lithium titanium nitride (Li<sub>3</sub>TiN<sub>2</sub>) in Ia-3, #206, (100)-oriented surface by r²SCAN (remark: perhaps lowered by a distortion) → specific surface energy 0.66 J/m2
rubidium nickel oxide (RbNiO<sub>2</sub>) in I-42d, #122, (213)-oriented surface by r²SCAN (remark: may be polar) → specific surface energy 0.65 J/m2
cesium magnesium germanide (Cs<sub>2</sub>MgGe<sub>4</sub>) in Cmcm, #63, (010)-oriented surface by r²SCAN → specific surface energy 0.16 J/m2
Mn4Rh3Pt in P4/mmm, (113) surface by r²SCAN → specific surface energy 2.14 J/m2
Cd2Cr4TeS7 in R3m, (11-23) surface by r²SCAN (remark: may be polar) → specific surface energy 0.76 J/m2
BaSb<sub>2</sub>Te<sub>4</sub>(101) surface in Pnma, #62 by r²SCAN → specific surface energy 0.22 J/m2
intermetallic MoAl<sub>5</sub>(30-34) surface in P6<sub>3</sub>22, #182 by r²SCAN → specific surface energy 1.72 J/m2
wurtzite BeO(10-10) surface by r²SCAN → specific surface energy 1.57 J/m2